## pristine Pd(111), surface Pd atom (bonded to 9 Pd, and to Cl of the adsorbate; level with the adsorbate-free surface's top heavy atom; one of 4 alike) beside reacted SiCl4 (split into Cl3Si (on Pd) and Cl (on Pd)), coverage 0.95 per nm²
PBEsol ΔSCF on r2SCAN+rVV10 geometries results
remark: its lab check passed, but had no case like this; other products may be lower
core-level Pd 3d5/2 binding energy (from the Fermi level, calibrated to one measured line): 334.99 eV
core-level Pd 3d5/2 binding-energy shift (relative to the substrate's own line): -0.09 eV

## 4H-silicon carbide, beryllium atom occupying a silicon lattice site adjacent to a magnesium atom occupying a silicon lattice site, 4H polytype, charge -1, spin 1/2, on the hexagonal site of Si and the hexagonal site of Si, about C1 symmetry, nucleus: C with 3 Si at 1.85 to 1.87 Å and 1 Mg at 2.17 Å, with the most spin
HSE06 results
remark: may be spin-contaminated
isotropic ¹³C hyperfine coupling a: 46.2 MHz
axial ¹³C hyperfine coupling b (A∥ = a + 2b): 49.2 MHz
net spin on the atom (in its Voronoi cell): 0.516 electrons
net s spin on the atom (in its PAW sphere): 0.016 electrons
net p spin on the atom (in its PAW sphere): 0.278 electrons

## cubic Al2Sc (No. 227), substrate-free layer, 1.07 nm thick, parallel to the (100) plane, 11 atomic layers, both faces Al-terminated, 300 K, current along the more conductive in-plane <110> axis
PBEsol on rescaled r2SCAN geometries results
remark: not checked against measurements
ballistic conductance per width: 5.10 G₀/nm
ballistic conductance per cross-sectional area: 0.370 ×10¹⁵ S/m²
ratio to the bulk's ballistic conductance per area: 0.680
ratio to the bulk's conductivity (at the same constant relaxation time): 0.415

## reaction HCOOH* → HCO* + OH* on Ru(10-15) precovered with 1.2 dmpd per nm², 1.69 nm² cell, dmpd: 2,4-dimethylpentadienyl
rev-vdW-DF2 results
remark: this method missed its lab check on clean surfaces' barriers; any barrier to entering the layer is left out
energy of the transition state relative to the gas-phase reactant: -0.78 eV

## cubic Mo (molybdenum) (No. 229), interstitial boron paired with off-centre substitutional fluorine on the molybdenum site, 108-site supercell
r²SCAN results
remark: not checked against measurements; may include binding to the vacancy beside F; the interaction reaches far, so further shells and periodic images may matter; only an order of magnitude, with no vibrational entropy
log10 of the equilibrium pairing constant (the pairs' concentration over the product of the lone atoms', all per host atom, in dilute solution at 100 °C): 26.1
log10 of the equilibrium pairing constant (the pairs' concentration over the product of the lone atoms', all per host atom, in dilute solution at 400 °C): 14.3

## amorphous 2:1:3 indium-gallium-zinc oxide, Zn atom (bonded to 4 O; 2.58 Å from the defect) at an O vacancy (charge +2; the missing O was bonded to 2 In and 2 Zn; nearest metals Zn at 1.8 Å, In at 2.6 Å, Zn at 2.6 Å, In at 2.7 Å and In at 3.4 Å)
LAK on r2SCAN geometries results
remark: such values missed their lab check; a learned potential made the glass; includes a lasting rearrangement of the glass
quadrupole coupling C_Q of ⁶⁷Zn: 18.9 MHz

## tetragonal SrTiO3 (I4/mcm), Cr on Ti's site, charge +1, spin 1/2, about C1 symmetry, nucleus: O with 1 Ti at 1.83 Å, 1 Cr at 2.11 Å and 4 Sr at 2.70 to 2.77 Å, 2.11 Å from the atom with the most spin
DD-PBE0 on HSE06 geometries results
remark: some of the distortion may be the host's own
isotropic ¹⁷O hyperfine coupling a: -1.04 MHz
axial ¹⁷O hyperfine coupling b (A∥ = a + 2b): -1.66 MHz
quadrupole coupling eQVzz/h of ¹⁷O: -1.76 MHz
net spin on the atom (in its Voronoi cell): 0.008 electrons

## RuTi (Pm-3m), K on Ru's site, rich limits set by the pure elements or spontaneous vacancies, ignoring other compounds
RPBE on r2SCAN geometries results
remark: not checked against measurements
solution energy (Ru-rich, K from bulk K): 7.56 eV
solution energy (Ti-rich, K from bulk K): 6.08 eV

## O vacancy close to the o-HfO2(100)/a-SiO2 heterointerface, 5.7 Å into the amorphous SiO2 from interface 1, at a site bonded to 2 Si
HISS results
remark: one site in one model; a metastable level in HSE06; includes a wider rearrangement of the stack; not converged with the cell's size; the same calculation in HSE06 missed its lab check
transition level above valence band of orthorhombic HfO2 (0/-1): 6.40 eV
transition level above valence band of orthorhombic HfO2 (-1/-2): 5.79 eV

## (0001)-cut slab of B4 (wurtzite, P63mc) GaN with 7 cationic layers and vacuum on both sides, 2×2 cell, with 3 × (OH⁻ added on the positive face and H⁺ added on the negative face), doped with 1 Al for Ga per 35 Å² cell, dopants in the outermost cation layer at the polarization's positive face
one-shot HSE06 on r2SCAN+rVV10 orbitals and geometries results
remark: not checked against measurements
solution energy (taking up wurtzite AlN and giving off wurtzite GaN): -0.478 eV per Al

## gas-phase dissociation Se(NEt2)(OH) → Se(OH) + NEt2
ωB97M-V//ωB97X-D3(BJ) results
remark: not checked against measurements
bond dissociation energy at 0 K: 2.18 eV

## gaseous Rh(CH2CHCH2)2(PH2)
ωB97X-D3(BJ) results
dipole moment: 1.97 D

## second intermediate in the aqueous cleavage of the Si-N bond of Si(NH2)F2-N(SiH3)2 (a cluster model of silicon nitride) by F⁻ with NH4⁺, 3 further explicit waters, etchant at 1 mol/L, its parts already together, associative path; at this point: adduct
B3LYP-D4/C-PCM results
Si-N distance (bond to the leaving group): 1.732 Å

## monoclinic ZrO2 (P21/c), interstitial O, net spin 0 μB at charge +2 and 1 μB at charge +1
HISS results
remark: a lower electronic state was found; one charge is never the lowest (negative U); such values missed their lab check
vertical emission energy if radiative (electron capture at charge +2): 0.20 eV

## gas-phase dissociation W(CO)5(py) → W(CO)4(py) + CO, py: pyridine
B2GP-PLYP-D3(BJ)//ωB97X-D3(BJ) results
remark: not checked against measurements
bond dissociation energy at 0 K: 1.88 eV

## GaN, layered hexagonal, buckling suppressed by constraint, cation-site dopants Be (4.17%) and Hf (4.17%), stress-free, one quasi-random Ga44Be2Hf2N48 cell
PBEsol results
remark: not checked against measurements
energy relative to the wurtzite phase: 410.3 meV per formula unit